Simulation summary

Calculations on InHf₄C₃ (No. 194) with r2SCAN yield a bulk modulus of 174 GPa.
Calculations on HgN₃ (No. 14) with r2SCAN+rVV10 yield an enthalpy of formation of 0.53 eV/atom. In experiments on it, the formation enthalpy is 594.1 kJ/mol for Hg2(N3)2 (298 K).
Calculations on ScCoB4 (Pbam) with r2SCAN yield a density of 4.76 g/cc, an E_compound − E_competing phases of -39 meV atom⁻¹, a cohesive energy (E_coh) of 6.24 eV/atom and a density of states at the Fermi level of 0.31 per eV per atom.
Calculations on ScSbSe₃ (No. 160) with HSE06 yield a computed direct band gap of 1.11 eV and a computed Eg^SOC of 0.86 eV.
With HSE06, we obtain for Ca2WO5 (Pnma) a computed energy band gap of 4.22 eV.
With HSE06, we obtain for MgNa₂GeTe₄ (No. 121) a computed energy band gap of 0.95 eV.
With r2SCAN, we obtain for Hf₁₂Ca₇SrO₃₂ (No. 8) a modulus of elasticity in shear of 54 GPa and a Young's modulus E of 142 GPa.
Calculations on a Ta₅TiC₆(131) slab (No. 12) with r2SCAN yield an E_surf of 1.77 J/m2.
With r2SCAN, we obtain for La₄SiO₂ (No. 139) an enthalpy of formation of -1.89 eV/atom.
With r2SCAN+rVV10, we obtain for RhMgSi (No. 62) a total magnetic moment per atom of 0.00 μB/atom.
Calculations on Al₃V₂ (No. 83) with r2SCAN yield a volume of 14.2 Å^3/atom.
Calculations on HgNaGe (No. 14) with LDA yield a volume of 21.9 Å^3/atom.
With r2SCAN, we obtain for a Bi₂Ti(312) slab (No. 140) an E_surf of 0.69 J/m2.
Calculations on AlFe₈Zr₃ (No. 160) with r2SCAN yield a density of 7.23 g/cc, an E_compound − E_competing phases of 13 meV atom⁻¹, a cohesive energy (E_coh) of 5.03 eV/atom and a density of states at the Fermi level of 0.47 per eV per atom.
Calculations on olivine-type SnMg₂Se₄ with r2SCANh yield a total magnetic moment per atom of 0.00 μB/atom.
Calculations on CeRh6Ge4 (P-6m2) with r2SCAN yield a density of 10.15 g/cc, an E_compound − E_competing phases of -41 meV atom⁻¹, a cohesive energy (E_coh) of 5.52 eV/atom and a density of states at the Fermi level of 0.57 per eV per atom.